Computed values

EAM (force field) predicts that Co₂AgPd (P2/m, No. 10) has a mixing enthalpy with respect to R3̄m CoAg and R3̄m CoPd of 22.29 meV per atom.
DFT-PBEsol predicts that Co₄Ag₃Pd (R3̄m, No. 166) (remark: doubtful: the cell and its end members may not have kept one structure) has a mixing enthalpy with respect to R3̄m CoAg and R3̄m CoPd of 9.857 meV per atom.